DFT results

## *Si2H6 → *SiH3SiH2 + *H on Mo(110) predosed with fluorine to 7.1 atoms nm⁻², 1.12 nm² surface supercell
r²SCAN+rVV10//rev-vdW-DF2 results
remark: the same calculation in rev-vdW-DF2 missed its lab check on clean surfaces' barriers; the layer rearranges into a higher form than its reference, and a lower one may exist; an adsorbate has partly split; the barrier may be far too high, as the path may not begin at the reactant's lowest pose
E_a,rev (from separately adsorbed products): 1.60 eV